Simulation summary

Q: What does r2SCAN+rVV10 give for a (210) slab of cubic perovskite PaRbO₃?
A: The surface energy is 1.31 J/m2.

Task: estimate the r2SCAN+rVV10 result for monoclinic H₁₂O₂₁N₆ (C2, #5).
Answer: compression modulus 14 GPa

Task: estimate the DFT-r2SCAN result for hexagonal WTeS (P6₃mc, #186).
Answer: formation enthalpy -0.42 eV atom⁻¹

Q: What does r2SCAN+rVV10 give for a (110) slab of orthorhombic Al₄As₂S₃ (Cmc2₁, #36)?
A: The ionisation energy is 6.34 eV.

Task: estimate the DFT-r2SCAN result for Fe6Ga2Al (C2/m).
Answer: modulus of elasticity in shear 57 GPa and Young modulus 153 GPa

Q: What does DFT-HSE06 give for triclinic MoSr₂₄Si₇O₇N (P1, #1)?
A: The calculated energy band gap is 0.25 eV.

Task: estimate the r2SCAN+U result for NiTi13Ge2O32 (Immm).
Answer: theoretical density 4.54 g/cm3 and ΔE vs. competing phases 45 meV/atom

Q: What does DFT-r2SCAN give for orthorhombic TiZn₄Mg₁₁S₁₆ (Fmm2, #42)?
A: The formation enthalpy is -1.39 eV atom⁻¹.

Q: What does DFT (LDA) give for rhombohedral TaZrC₂ (R3̄m, #166)?
A: The compression modulus is 302 GPa.

Task: estimate the r2SCAN+U+rVV10 result for Cr9Si2O15(CH3)2(BO3) (P-1).
Answer: maximum magnetic moment on an individual atom 2.38 μB, saturation magnetisation μ_0M_s 0.00 T and min(E_non-FM) − EFM -89 meV per magnetic atom

Task: estimate the DFT-r2SCAN result for hexagonal HfSc₂CO₂ (P6₃/mmc, #194).
Answer: theoretical density 7.34 g/cm3, ΔE vs. competing phases 273 meV/atom, cohesion energy 6.89 eV atom⁻¹ and N(EF) 0.08 per eV per atom

Task: estimate the DFT-r2SCAN result for orthorhombic WSi₂ (Cccm, #66).
Answer: magnetic moment per atom 0.00 μB per atom

Task: estimate the RPBE result for the (001) surface of Ti29N35 (I4/m) (slab: large).
Answer: H adsorption energy (RPBE) -0.63 eV

Task: estimate the DFT-PBEsol result for orthorhombic BeAg₈Mg₃ (Amm2, #38).
Answer: atomic volume 16.4 Å^3/atom

Q: What does DFT-r2SCAN give for orthorhombic Lu₂OCl₄ (Pnna, #52)?
A: The theoretical density is 4.51 g/cm3 and the cohesion energy is 5.23 eV atom⁻¹.

Task: estimate the DFT-r2SCAN result for the (0001) surface of Au5Zn (R32).
Answer: surface energy 0.86 J/m2